Computed values

In3GaSe4 (space group No. 97) by GGA-PBEsol -> mixing energy relative to InSe and GaSe in the I4/mcm structure 37.45 meV per atom